{"compound": "gaseous ZrCl(NH2)2⁻", "system": "singlet, anion of: diamidochlorozirconium", "method": "ωB97X-D3(BJ)", "Zr-Cl distance [Å]": 2.434, "Zr-N distance (center to ligand) [Å]": 2.067, "smallest Cl-Zr-N angle [degrees]": 121, "largest Cl-Zr-N angle [degrees]": 126, "N-Zr-N angle [degrees]": 113}
{"compound": "gaseous ZrCl2(NMe2)⁺", "system": "singlet, cation of: dichloro(dimethylamido)zirconium", "method": "ωB97X-D3(BJ)", "Zr-Cl distance (center to ligand) [Å]": 2.289, "Zr-N distance [Å]": 1.929, "Cl-Zr-Cl angle [degrees]": 118, "Cl-Zr-N angle [degrees]": 112}
{"compound": "gaseous ZrCl3(NMe2)⁺", "system": "doublet, cation of: trichloro(dimethylamido)zirconium", "method": "ωB97X-D3(BJ)", "remark": "a structure keeps a stray imaginary mode", "Zr-Cl distance (center to ligand) [Å]": 2.284, "Zr-N distance [Å]": 2.206, "smallest Cl-Zr-Cl angle [degrees]": 114, "largest Cl-Zr-Cl angle [degrees]": 115, "smallest Cl-Zr-N angle [degrees]": 102, "largest Cl-Zr-N angle [degrees]": 106}
{"compound": "gaseous ZrCl(OH)3", "system": "name: chlorotrihydroxozirconium", "method": "ωB97X-D3(BJ)", "Zr-Cl distance [Å]": 2.378, "Zr-O distance (center to ligand) [Å]": 1.915, "Cl-Zr-O angle [degrees]": 109, "O-Zr-O angle [degrees]": 110}
{"compound": "gaseous ZrCl3(NEtMe)⁺", "system": "doublet, cation of: trichloro(ethylmethylamido)zirconium", "method": "ωB97X-D3(BJ)", "Zr-Cl distance (center to ligand) [Å]": 2.287, "Zr-N distance [Å]": 2.225, "smallest Cl-Zr-Cl angle [degrees]": 110, "largest Cl-Zr-Cl angle [degrees]": 115, "smallest Cl-Zr-N angle [degrees]": 102, "largest Cl-Zr-N angle [degrees]": 111}
{"compound": "gaseous ZrCl2(NH2)2⁺", "system": "doublet, cation of: diamidodichlorozirconium", "method": "ωB97X-D3(BJ)", "Zr-Cl distance (center to ligand) [Å]": 2.294, "shortest Zr-N distance (center to ligand) [Å]": 2.071, "longest Zr-N distance (center to ligand) [Å]": 2.084, "Cl-Zr-Cl angle [degrees]": 124, "Cl-Zr-N angle [degrees]": 111, "N-Zr-N angle [degrees]": 81}
{"compound": "gaseous ZrCl2(OMe)2⁺", "system": "doublet, cation of: dichlorodimethoxozirconium", "method": "ωB97X-D3(BJ)", "Zr-Cl distance (center to ligand) [Å]": 2.301, "shortest Zr-O distance (center to ligand) [Å]": 1.845, "longest Zr-O distance (center to ligand) [Å]": 2.185, "Cl-Zr-Cl angle [degrees]": 115, "smallest Cl-Zr-O angle [degrees]": 102, "largest Cl-Zr-O angle [degrees]": 114}
{"compound": "gaseous ZrCl3(NHMe)", "method": "PBE0-D3(BJ)", "Zr-Cl distance (centre to ligand) [Å]": 2.338, "Zr-N distance (centre to ligand) [Å]": 1.978, "intrinsic atomic orbital charge on the central Zr [e]": 1.32, "Bader charge on the central Zr [e]": 2.38}
{"compound": "gaseous ZrCl2(NH2)⁻", "system": "singlet, anion of: amidodichlorozirconium", "method": "ωB97X-D3(BJ)", "Zr-Cl distance (center to ligand) [Å]": 2.420, "Zr-N distance [Å]": 2.053, "Cl-Zr-Cl angle [degrees]": 125, "Cl-Zr-N angle [degrees]": 117}
{"compound": "the reactant complex of the gas-phase insertion ZrCl4 + SiF2 → Zr(SiClF2)Cl3", "system": "singlet", "method": "ωB97X-D3(BJ)", "Zr-Cl distance (bond that the reaction breaks) [Å]": 2.46, "Zr-Cl Mayer bond order (bond that the reaction breaks)": 0.71, "Zr-Si distance (bond that the reaction forms) [Å]": 3.43, "Zr-Si Mayer bond order (bond that the reaction forms)": 0.05, "Si-Cl distance (bond that the reaction forms) [Å]": 2.52, "Si-Cl Mayer bond order (bond that the reaction forms)": 0.45}
{"compound": "gaseous ZrCl(NH2)3⁺", "system": "doublet, cation of: triamidochlorozirconium", "method": "ωB97X-D3(BJ)", "Zr-Cl distance [Å]": 2.316, "shortest Zr-N distance (center to ligand) [Å]": 1.985, "longest Zr-N distance (center to ligand) [Å]": 2.263, "smallest Cl-Zr-N angle [degrees]": 102, "largest Cl-Zr-N angle [degrees]": 119, "smallest N-Zr-N angle [degrees]": 95}
{"compound": "transition state for the gas-phase silylation reaction ZrCl4 + SiH2Cl2 → Zr(SiHCl2)Cl3 + HCl", "system": "singlet path", "method": "ωB97X-D3(BJ)", "Zr-Cl distance (breaking bond) [Å]": 2.65, "Zr-Cl Mayer bond order (breaking bond)": 0.49, "H-Si distance (breaking bond) [Å]": 2.04, "H-Si Mayer bond order (breaking bond)": 0.20, "Zr-Si distance (forming bond) [Å]": 2.76, "Zr-Si Mayer bond order (forming bond)": 0.58}